Simulation summary

r2SCAN+rVV10 gives Ti(SeO3)2 (P21/c) a ρ$_{calc}$ of 3.95 g cm⁻³, an energy relative to competing phases of 17 meV per atom and an E$_{coh}$ of 4.71 eV atom⁻¹.

PBEsol predicts that CrRu$_3$B$_8$ (P-6m2) has a ρ$_{calc}$ of 7.16 g cm⁻³, an energy relative to competing phases of 31 meV per atom and a N(E$_F$) of 0.26 per eV per atom.

r²SCAN predicts that CdPt$_3$O$_4$ (Pm-3n) has a ρ$_{calc}$ of 12.93 g cm⁻³, an energy relative to competing phases of 129 meV per atom, an E$_{coh}$ of 4.29 eV atom⁻¹ and a N(E$_F$) of 0.16 per eV per atom.

Experiment gives Pd3S (Ama2) a density of 9.57 g/cm³ (single crystal, calculated from measured cell, X-ray). PBEsol gives Pd3S (Cmcm) a ρ$_{calc}$ of 9.62 g cm⁻³, an energy relative to competing phases of 6 meV per atom and a N(E$_F$) of 0.28 per eV per atom.

Experimentally, MgCu2 (Fd-3m) has a density of 5.76 g/cm³ (single crystal, 298 K). r²SCAN gives MgCu$_2$ (P6$_3$/mmc) a ρ$_{calc}$ of 5.97 g cm⁻³, an energy relative to competing phases of -54 meV per atom, an E$_{coh}$ of 3.29 eV atom⁻¹ and a N(E$_F$) of 0.34 per eV per atom.

r2SCAN+rVV10 predicts that AgBi8Cu7O8S8 (Pm) (no spin) has a ρ$_{calc}$ of 8.30 g cm⁻³ and an E$_{coh}$ of 3.92 eV atom⁻¹.

r²SCAN gives ThCr2Si2-type LaCo$_2$Si$_2$ a ρ$_{calc}$ of 6.40 g cm⁻³, an energy relative to competing phases of -67 meV per atom, an E$_{coh}$ of 5.20 eV atom⁻¹ and a N(E$_F$) of 0.58 per eV per atom.

In the lab, K2Sn2O3 (rhombohedral, R-3m) shows a density of 3.98 g/cm³. r2SCAN+rVV10 predicts that cubic K$_2$Sn$_2$O$_3$ has a ρ$_{calc}$ of 4.26 g cm⁻³, an energy relative to competing phases of -50 meV per atom and an E$_{coh}$ of 4.11 eV atom⁻¹.